Computed values

r²SCAN predicts that a neutral Si vacancy defect (VSi) (next to 2 Ir and 7 Ti) in Ir2Ti3Si3 (#63) (48-site supercell) has an average nearest-neighbor outward relaxation at the defect site of -0.024 angstrom and a largest displacement magnitude among host-lattice atoms of 0.332 angstrom.
GGA-PBEsol predicts that a neutral Fe antisite on the Yb site (FeYb) in MgCu2-type Fe2Yb (24-site supercell) has an average nearest-neighbor outward relaxation at the defect site of -0.066 angstrom and a largest displacement magnitude among host-lattice atoms of 0.069 angstrom.
r²SCAN predicts that a neutral S antisite on the Au site (S_{Au}) in AuV4C2S (#187) (32-site supercell) has an average nearest-neighbor outward relaxation at the defect site of -0.020 angstrom and a largest displacement magnitude among host-lattice atoms of 0.070 angstrom.
r²SCAN gives a neutral Al vacancy in Mg2NiAl3 (P63/mmc) (36-atom cell) an average nearest-neighbor outward relaxation at the defect site of -0.012 angstrom and a largest displacement magnitude among host-lattice atoms of 0.277 angstrom.
r²SCAN gives a neutral Hf vacancy defect (VHf) (site 2 of 2) in TiNb2Hf2C5 (#160) (40-site supercell) an average nearest-neighbor outward relaxation at the defect site of 0.061 angstrom and a largest displacement magnitude among host-lattice atoms of 0.074 angstrom.
r²SCAN predicts that a neutral Ni vacancy defect (VNi) (site 2 of 2) in RuNi2CaO6 (#146) (40-site supercell) has an average nearest-neighbor outward relaxation at the defect site of 0.144 angstrom and a largest displacement magnitude among host-lattice atoms of 0.295 angstrom.
r²SCAN predicts that a neutral Ir vacancy defect (VIr) (site 1 of 3) in Ir5Ti6 (#65) (33-site supercell) has an average nearest-neighbor outward relaxation at the defect site of -0.076 angstrom and a largest displacement magnitude among host-lattice atoms of 0.128 angstrom.
r²SCAN predicts that a neutral Cu vacancy defect (VCu) in InCuCoSc (#216) (32-site supercell) has an average nearest-neighbor outward relaxation at the defect site of -0.066 angstrom and a largest displacement magnitude among host-lattice atoms of 0.116 angstrom.
GGA-PBEsol gives a neutral Ru antisite on the Pu site (RuPu) in Ru2Pu (#227) (24-site supercell) (remark: doubtful) an average nearest-neighbor outward relaxation at the defect site of -0.077 angstrom and a largest displacement magnitude among host-lattice atoms of 0.099 angstrom.
r²SCAN predicts that a neutral Nb vacancy defect (VNb) in Mn4NbZr (#216) (24-site supercell) has an average nearest-neighbor outward relaxation at the defect site of 0.071 angstrom and a largest displacement magnitude among host-lattice atoms of 0.211 angstrom.
r²SCAN gives a neutral N vacancy defect (VN) (site 2 of 3) in Ga4N3As (#31) (32-site supercell) an average nearest-neighbor outward relaxation at the defect site of -0.090 angstrom and a largest displacement magnitude among host-lattice atoms of 0.189 angstrom.
r²SCAN predicts that a neutral Ta vacancy defect (VTa) (site 5 of 7) in Nb3Ta13 (#38) (32-site supercell) has an average nearest-neighbor outward relaxation at the defect site of -0.165 angstrom and a largest displacement magnitude among host-lattice atoms of 0.179 angstrom.
r²SCAN predicts that a neutral Ru vacancy defect (VRu) in FeRuTe4 (#10) (24-site supercell) has an average nearest-neighbor outward relaxation at the defect site of 0.023 angstrom and a largest displacement magnitude among host-lattice atoms of 0.057 angstrom.
HSE predicts that a neutral Se antisite on the Te site (SeTe) (site 1 of 2) in Pb6SSe3Te2 (#99) (24-site supercell) has an average nearest-neighbor outward relaxation at the defect site of -0.049 angstrom and a largest displacement magnitude among host-lattice atoms of 0.212 angstrom.
r²SCAN predicts that a neutral P vacancy in ThFe4P12 (Im-3) (34-atom cell) has an average nearest-neighbor outward relaxation at the defect site of 0.020 angstrom and a largest displacement magnitude among host-lattice atoms of 0.126 angstrom.
r²SCAN gives a neutral Ru antisite on the Na site (RuNa) in RuNa2F6 (#162) (27-site supercell) an average nearest-neighbor outward relaxation at the defect site of -0.197 angstrom and a largest displacement magnitude among host-lattice atoms of 0.270 angstrom.
r²SCAN predicts that a neutral Ni antisite on the Zn site (NiZn) (14-fold site) in Zn5NiPd (#123) (28-site supercell) has an average nearest-neighbor outward relaxation at the defect site of -0.029 angstrom and a largest displacement magnitude among host-lattice atoms of 0.086 angstrom.
r²SCAN predicts that a neutral Mn vacancy defect (VMn) in MnAg2GeS4 (#82) (32-site supercell) has an average nearest-neighbor outward relaxation at the defect site of -0.104 angstrom and a largest displacement magnitude among host-lattice atoms of 0.180 angstrom.
r²SCAN predicts that a neutral Ga-on-Ir antisite in Zr3Ir2NiZn2Ga (Cm) (27-atom cell) has an average nearest-neighbor outward relaxation at the defect site of 0.038 angstrom and a largest displacement magnitude among host-lattice atoms of 0.086 angstrom.
r²SCAN predicts that a neutral Ge vacancy defect (VGe) (site 3 of 9) in Sn4Ge9Si3 (#1) (32-site supercell) has an average nearest-neighbor outward relaxation at the defect site of -0.232 angstrom and a largest displacement magnitude among host-lattice atoms of 0.542 angstrom.
r²SCAN gives a neutral F vacancy defect (VF) (site 1 of 2) in AgCsF3 (#65) (30-site supercell) an average nearest-neighbor outward relaxation at the defect site of -0.057 angstrom and a largest displacement magnitude among host-lattice atoms of 0.265 angstrom.
r²SCAN predicts that a neutral Ru vacancy (next to 6 Ru, 6 Ti and 2 Zn) in Ti5Ru6Zn (Immm) (24-atom cell) has an average nearest-neighbor outward relaxation at the defect site of -0.025 angstrom and a largest displacement magnitude among host-lattice atoms of 0.089 angstrom.
r²SCAN predicts that a neutral In vacancy defect (VIn) in AlInSb2 (#115) (32-site supercell) has an average nearest-neighbor outward relaxation at the defect site of -0.359 angstrom and a largest displacement magnitude among host-lattice atoms of 0.399 angstrom.
r²SCAN gives a neutral As vacancy defect (VAs) (site 1 of 2) in In6P2As3Sb (#10) (24-site supercell) an average nearest-neighbor outward relaxation at the defect site of 0.099 angstrom and a largest displacement magnitude among host-lattice atoms of 0.126 angstrom.